Simulation summary

Formula	Space group	System	Method	Distance from the Pt atom to its nearest neighbour, As (charge +1) [Å]	Displacement of the Pt atom from the lattice site (charge +1) [Å]
Al4AsSb3	P-43m, #215	substitutional Pt impurity at the Al site, atomically ordered alloy	HSE06	2.44	0.26